Calculated properties

C10H9N3O2S2 [P-1] by r2SCAN -> r2SCAN Eg w/o SOC 1.64 eV
Ce5Ta2O12 [C2/m] by HSE06 -> calculated min. direct gap 1.66 eV
monoclinic NiMoO4 [P21/c] by r2SCAN+U -> K0 90 GPa
Y3Ni2Ag [P4/mmm] by r2SCAN -> atomic volume 20.6 Å³ per atom
orthorhombic Ca5Ge2Te2 [Cmce] by r2SCAN+rVV10 -> atomic volume 27.8 Å³ per atom
orthorhombic ordered K2ZnGe0.5Si0.5 [Amm2] by r2SCAN -> K0 19 GPa
trigonal Pt2SbTe3 [P-3m1] by r2SCAN+rVV10 -> imaginary part of the interband dielectric function at 0.5 eV 48, imaginary part of the interband dielectric function at 0.75 eV 49, imaginary part of the interband dielectric function at 1 eV 42, imaginary part of the interband dielectric function at 1.25 eV 43, imaginary part of the interband dielectric function at 1.5 eV 32, imaginary part of the interband dielectric function at 2 eV 24
Nb6BiSb [Pm-3] by r2SCAN -> g(EF) 0.32 per eV per atom
tetragonal Sc5Al2Sn [I4/mcm] by r2SCAN -> shear modulus G 46.0 GPa, Young's modulus 114 GPa, Poisson ratio 0.24, density ρ 3.75 g/cm³, bulk modulus of elasticity 70.8 GPa, universal anisotropic index 1.2
orthorhombic CaRhGa [Pnma] by r2SCAN -> ratio of absorption cross-section to particle volume for a small sphere suspended in water at wavelengths of 400 to 700 nm 21 μm²/μm³, ratio of absorption cross-section to particle volume for a small sphere suspended in water at wavelengths of 700 to 1350 nm 5.8 μm²/μm³
monoclinic PbFe3O(PO4)3 [P21/m] by r2SCAN+U -> magnetic moment per atom 0.25 μB per atom
rhombohedral BaAu5In [R-3m] by r2SCAN -> bare conduction-electron plasma energy Ep 2.38 eV, smallest principal Drude plasma energy ħω_p 2.22 eV, energy of the lowest-lying plasmon 9.73 eV, localised surface plasmon Q factor (−ε1/ε2) for 633 nm light 0.60, solar absorptance αs (opaque) 37 %, visible light transmittance of a 10 nm film 32 %